pristine GaN(10-10), N atom (bonded to H and 2 C, and to Ga of the surface; donating an H bond to N) of intact adsorbed HNMe2, areal coverage of 1.01 per square nanometer by r2SCAN ΔSCF on r2SCAN+rVV10 geometries (remark: not checked against measurements) => N 1s core-level binding energy shift relative to N bonded to H and 2 C in HNMe2 vapor 0.46 eV, initial-state part of the N 1s shift (relative to N bonded to H and 2 C in gaseous HNMe2) 2.61 eV, final-state (screening) part of the N 1s shift (relative to N bonded to H and 2 C in gaseous HNMe2) -2.15 eV
α-Al2O3 in R-3c, C on Al's site next to Ga on Al's site, charge 0, spin 1/2, about C1 symmetry, nucleus: O with 4 Al at 1.84 to 1.97 Å, 2.56 Å from the atom with the most spin by r2SCAN on HSE06 geometries (remark: this charge is never the stable one; in a test radical the isotropic part was over 25% off the all-electron value) => a_iso(¹⁷O) -9.00 MHz, A_dip(¹⁷O) (A∥ = A_iso + 2A_dip) -3.21 MHz
the reaction cyclo[CH(SiI3)CHCHCHCH]* → cyclo[CH(SiI2)CHCHCHCH]* + I* on Ni/Si-terminated NiSi(010) (axes b < a < c) by harmonic transition-state theory on RPBE//rev-vdW-DF2 => log10(kf/s⁻¹) at 200 °C 6.1, log10(kf/s⁻¹) at 300 °C 7.3, log10(kf/s⁻¹) at 400 °C 8.1, log10 of the fraction of gas-phase collisions with the surface that lead to reaction at 300 °C -7.5
atomic C adsorbed on Ru/Si-terminated CsCl-type RuSi(110) precovered with 12.3 Si per nm², simulation cell of 0.97 nm² in the surface plane by rev-vdW-DF2 (remark: this method missed its lab check on clean surfaces) => formation energy referenced to gas-phase CH4 and H2 1.97 eV, adsorption energy relative to that on the clean surface (positive = destabilized) -0.22 eV
amorphous In-Ga-Zn oxide (In:Ga:Zn = 10:1:1), O atom (bonded to 2 In and 1 Ga; 3.32 Å from the defect) at an O vacancy (charge +2; the missing O was bonded to 2 In and 1 Zn; nearest metals Zn at 1.9 Å, In at 2.2 Å, In at 2.3 Å, In at 3.2 Å and In at 3.5 Å) by LAK on r2SCAN geometries (remark: such values missed their lab check; a learned potential made the glass) => C_Q (e²qQ/h) of ¹⁷O 3.85 MHz
MgAl2O4 in non-crystalline form, one H2O molecule, guest in the most stable position of one cell, its centre 1.85 Å from the nearest atom of the empty glass, nearest guest–host pair H–O at 1.48 Å by r2SCAN+rVV10 (remark: not checked against measurements; a learned potential made the glass; bonds of the glass change; for the intact gas, which may also react with the glass) => solution energy (relative to the free gas, negative if bound) -0.29 eV, zero-point energy correction to the solution energy 0.14 eV
aqueous cleavage of the Ge-H bond of GeH2(GeH3)-H (a cluster model of germanium) by acid hydrolysis with H3O⁺, reactants plus 3 explicit H2O, etchant conc. 1 M, direct non-adduct route by ωB97M-V/SMD//B3LYP-D4 (remark: this method missed its lab check) => free energy of the pre-reaction complex with respect to the isolated reactants at 25 °C 30.6 kJ mol⁻¹, Gibbs free energy of activation for Ge–O bond formation, Ge–H bond cleavage and 2 H transfers at 25 °C relative to the separated reactants 144.1 kJ mol⁻¹, free energy of the product complex with respect to the isolated reactants at 25 °C 28.4 kJ mol⁻¹
single Bi adatom at an A step (with a square microfacet) of Au(111) by transition-state theory on PBEsol with r2SCAN+rVV10's prefactor (remark: the same calculation in r2SCAN+rVV10 missed its lab check on barriers; only a scale, as the barrier is under 3 kT) => terrace diffusion hop rate per path at 400 °C 1.5e+11 s⁻¹
decomposition of adsorbed SiBr2Cl2 to adsorbed SiBr2Cl and adsorbed Cl on silicon-terminated HfSi(210) (indexed with b < c < a) by r2SCAN+rVV10//rev-vdW-DF2 (remark: the same calculation in rev-vdW-DF2 missed its lab check; the saddle is mainly another motion than the bond's breaking) => intrinsic activation energy of the surface step, from the adsorbed reactant 0.38 eV, ETS − E(gas-phase reactant) -0.46 eV
barium tin oxide in Pm-3m, brittle cleavage parallel to the (110) crystallographic plane, cubic perovskite, stepped cleavage in a 5.84 × 8.27 Å surface cell by PBEsol on rescaled r2SCAN geometries (remark: not checked against measurements; may depend on the slab's thickness) => relaxed work of separation W_sep for the lowest-energy structure found with r2SCAN (both surfaces combined) 2.55 J m⁻²
α-In2Se3-type monolayer of Al2Se2Te (Se-Al-Se-Al-Te from the bottom), reversed form, fourfold metal above, in the cell of the polar form with fourfold metal below by LDA (remark: not checked against measurements) => step in the planar-averaged electrostatic potential, upper vacuum minus lower 1.831 V
boron adatom on tungsten (211) by transition-state theory on PBEsol (remark: the same calculation in r2SCAN+rVV10 missed its lab check on barriers) => per-path rate constant for hopping in the lowest-barrier direction at 25 °C 0.00038 s⁻¹, per-path rate constant for hopping in the lowest-barrier direction at 100 °C 0.78 s⁻¹, per-path rate constant for hopping in the lowest-barrier direction at 250 °C 4800 s⁻¹, per-path rate constant for hopping in the lowest-barrier direction at 400 °C 610000 s⁻¹
tetragonal (P4mm) PbZr0.5Ti0.5O3(001) sandwiched between short-circuited Au(001) electrodes, 16 cation planes thick, ending in (Zr,Ti)O2 below and PbO above, ordered alloy, fcc Au strained to fit the film, abrupt single-domain model, at the top electrode by r2SCAN+rVV10 (remark: this method missed its lab check; sensitive to the k-mesh; includes any change in the interface's bonding) => ferroelectric modulation of the electron barrier height (polarisation away from minus towards the electrode) 1.46 eV, screening length λ_eff 0.092 angstrom
aqueous oxidation of the Ge-H bond of Ge(GeH3)3-H (a cluster model of germanium) by peracetic acid with HF, 3 more explicit waters, c(etchant) = 1 mol/L, etchant preassembled, oxidation in one step by ωB97M-V/SMD//B3LYP-D4 (remark: this method missed its lab check; probably too high, as this functional overestimates saddles with a long O-O bond) => ΔG‡ relative to separated reactants (Ge-O and H-O forming, Ge-H and O-O breaking, 25 °C) 117.0 kJ mol⁻¹
OH-terminated anatase TiO2(001) (4.7 terminal OH nm⁻²), C atom (in C12H30N3Ti; bonded to 3 H and C; one of 6 alike) of the adsorbed product of the step O-H* + Ti(NEt2)4 → O-Ti(NEt2)3* + HNEt2, areal coverage of 0.78 per square nanometer by r2SCAN on r2SCAN+rVV10 geometries (remark: the real surface's full reconstruction is left out; the product may have lower forms) => net Bader charge of the carbon atom in the ground state 0.03 e, Bader charge on core-ionised C, counting the hole's positive charge -1.09 e, extra electrons in the adsorbate's Bader volumes with the core hole relative to the ground state (overestimate of charge transfer) 0.08, spread of the C 1s initial-state shifts across like atoms (highest minus lowest) 0.20 eV
SiH3(NMe2) adsorbed on α-cristobalite SiO2(101) with 4.9 OCH3 per nm², coverage 0.61 per nm², intact by r2SCAN+rVV10 (remark: not checked against measurements; at best metastable, as a reacted form is lower in r2SCAN+rVV10) => Ead (negative values indicate attraction to the surface) -0.43 eV
bare wurtzite ZnO(10-10), etch step *OH + *OH → *O + H2O(g) (H2O forming from OH and a neighbouring OH; once the site has reacted with 2 HF), 1.34 nm² cell by HSE06-D3(BJ)//r2SCAN+rVV10 (remark: not checked against measurements; a better way to the gas may need less; includes a rearrangement after desorption) => desorption energy of the gas-phase product 1.73 eV
aluminum adatom on molybdenum (211) by r2SCAN+rVV10 (remark: the slab's magnetism may be an artefact) => place-exchange energy with a surface atom 0.477 eV
elemental silicon, pair made of a substitutional sulfur impurity and a substitutional arsenic impurity, charge 0, spin 1/2, about Cs symmetry, nucleus: Si with 1 S at 2.30 Å and 3 Si at 2.33 to 2.35 Å, with the most spin, mean of 2 alike by HSE06 (remark: the cell is far too small for this state; the isotropic part lacks core polarization) => isotropic hyperfine constant a(²⁹Si) -34.1 MHz, ²⁹Si anisotropic HFCC A_aniso (A∥ = A_iso + 2A_aniso) -9.51 MHz
a-In–Ga–Zn–O with cation ratio In:Ga:Zn = 3:2:1, O atom (neighbours Ga at 1.88 Å (which has 4 O), In at 2.22 Å (6 O), In at 2.23 Å (6 O), In at 2.35 Å (6 O)), pristine structure from quench run 1, 1 eV line broadening, absolute energy scale set by the measured peak of ZnO by r2SCAN with a full core hole (remark: not checked against measurements; a learned potential made the glass) => peak absorption cross section at the oxygen K edge (1st peak out of 2) 1.33 Mb, O K-edge XAS intensity at the top of peak 2 of 2 (as a cross section) 0.78 Mb
clean RuO2(110), ordered monolayer of the amine C4H11N (R-NH2 → RNH2*, R = butyl), 2.55 × 10¹⁴ molecules/cm², 1 per cell by rev-vdW-DF2 (remark: this kind of calculation missed its lab check; r2SCAN+rVV10's magnetism here may be an artefact; such changes were mostly too negative; without spin, though the layer may be magnetic) => work function shift ΔΦ on coating -1.84 eV
reaction MoF5* + SiCl3* → MoF4* + SiCl3F* on tetragonal MoSi2(110) with a mixed Mo/Si termination by harmonic transition-state theory on optB88-vdW//rev-vdW-DF2 (remark: the same calculation in rev-vdW-DF2 missed its lab check on barriers) => log10 of the forward rate constant in site⁻¹ s⁻¹ at 200 °C and unit coverages 5.6, log10 of the forward rate constant in site⁻¹ s⁻¹ at 300 °C and unit coverages 6.9, log10 of the forward rate constant in site⁻¹ s⁻¹ at 400 °C and unit coverages 7.9, log10 of the backward rate constant in site⁻¹ s⁻¹ at 300 °C and unit coverages -2.4
cubic yttrium(III) oxide in Ia-3, pair made of nitrogen on the oxygen site and hafnium on the yttrium site, charge +1, spin 1/2, on the Y site with 6 O at a mean 2.28 Å, about C1 symmetry, nucleus: O with 1 Hf at 2.11 Å and 3 Y at 2.36 to 2.38 Å, 2.77 Å from the atom with the most spin by PBEsol on HSE06 geometries => a_iso(¹⁷O) -16.4 MHz, A_dip(¹⁷O) (A∥ = A_iso + 2A_dip) -11.4 MHz, CQ(¹⁷O) 1.07 MHz, site spin magnetisation (Voronoi-cell integration) 0.072 electrons
W(001)/o-Hf0.5Zr0.5O2/W(001) capacitor with an excess of 6.0 O/nm², La on Zr's site (2.7 Å into the orthorhombic Hf0.5Zr0.5O2 from the electrode's outer plane that the polarization points towards; nearest its centre are La at 0.0 Å, O at 2.3 Å and O at 2.4 Å) in a stack by PBEsol on r2SCAN geometries (remark: atoms' shifts narrowly missed their lab check; one small model of the interface; the stack has a lower, rebuilt form; includes a wider rearrangement of the stack) => defect-induced initial-state O 1s CLS of a single atom at 2.3 Å from the centre of the defect 0.04 eV, defect-induced initial-state O 1s CLS of a single atom at 2.4 Å from the centre of the defect 0.12 eV, defect-induced chemical shift of the oxygen 1s binding energy (initial state, one atom, 3rd highest value among 3 environments at 2.5 Å from the defect centre) -0.36 eV, initial-state O 1s binding-energy shift caused by the defect, mean over 2 atoms 2.5 Å from the defect's centre, the 2nd highest in value of 3 sorts there -0.04 eV, defect-induced initial-state O 1s binding-energy shift for one atom 2.5 Å from the defect center (highest value among 3 site types at that distance) 0.61 eV, defect-induced initial-state O 1s CLS of a single atom at 2.6 Å from the centre of the defect -0.21 eV
Σ5 (210)[001] symmetric tilt GB in CsCl-type NiAl with Mn on Ni sites, with 1.36 solute atoms per square nanometre by LDA => moment on the Mn solute atom 2.80 μ_B
transition state for the gas-phase addition reaction WO2Cl2 + GeH4 → W(GeH3O)(OH)Cl2, singlet pathway by ωB97X-D3(BJ) => magnitude of ν_imag 643 1/cm, r(W–Ge) for the extra bond linking the two reactants 3.48 angstrom, Mayer bond order of the additional W–Ge bond between the two reactants 0.28, sum of Hirshfeld charges on the atoms of the first reactant -0.11 e
solid Dy(bipy)(hfac)3, disordered molecular crystal modeled as ordered, space group P21/c, 8 formula units in the primitive cell by rev-vdW-DF2 (remark: this method missed its lab check on differences between like compounds; this functional's sublimation energies depend on the pseudopotentials) => electronic sublimation energy (no vibrational corrections) 165.6 kJ mol⁻¹, enthalpy of sublimation at 298 K, estimated as the static sublimation energy minus 2RT 160.7 kJ mol⁻¹, cohesive energy of the crystal relative to unrelaxed molecules 180.7 kJ mol⁻¹, intramolecular energy change on going from the crystal conformation to the relaxed gas-phase conformation -15.1 kJ mol⁻¹
amorphous oxide of Ga and Zn in the atomic ratio 2:1, 24 Zn atoms, sample 6, generated by quenching, no defect introduced by r²SCAN (remark: not checked against measurements; a learned potential made the glass) => average initial-state Zn 1s binding energy shift of the 20 atoms coordinated by 4 O, relative to the average over all Zn atoms 0.00 eV, average initial-state Zn 1s binding energy shift of the 3 atoms coordinated by 5 O, relative to the average over all Zn atoms 0.04 eV
GaN:Zr (P63mc, [Zr] = 2.7×10²¹ cm⁻³, 6.25% of Ga sites), periodically repeated neutral dopants, lattice constants fixed at the undoped r2SCAN values, no SOC by TASK on r2SCAN geometries (remark: not checked against measurements; dopant states pin the Fermi level, so the carrier count is an estimate) => total spin moment per impurity 0.42 μ_B, site-projected magnetic moment of Zr 0.27 μ_B, local magnetic moment on the neighbors of Zr -0.05 μ_B
the gas-phase dissociative ionization e⁻ + CoFCl(tmeda) → CoFCl⁺ + tmeda + 2 e⁻, tmeda: tetramethylethylenediamine by PBE0-D3(BJ)//ωB97X-D3(BJ) (remark: not checked against measurements) => 0 K thermochemical threshold energy 12.83 eV
perovskite-type CaTiO3 with 2 Nb on the Ti sublattice and 1 vacancy on the Ca sublattice per 8 formula units, zero-stress geometry in P1, lowest-energy atomic arrangement found, axes chosen so that apc ≤ bpc ≤ cpc by LDA (remark: not checked against measurements; the perovskite cell's tilts and polarity may come from its cation order) => average bond angle at anions shared by neighboring octahedra 153.1 deg, max. cell-angle deviation from 90° 1.3 deg
initially clean (100) surface of ZrN after 1.2 N per nm² have each been replaced by 3 F, lateral cell area of 0.84 nm² by r2SCAN+rVV10 => Bader charge state (average net charge) of newly added F attached to 2 Zr -0.79 e, average F–Zr bond length of added F bonded to 2 Zr 2.180 angstrom